Task: estimate the a learned potential result for LiK2Sb3O9 [Pnn2, no. 34] (pair: K Li).
Answer: cost of the cheapest exchange of two atoms by a learned potential, in cells that it relaxed and DFT didn't 0.14 eV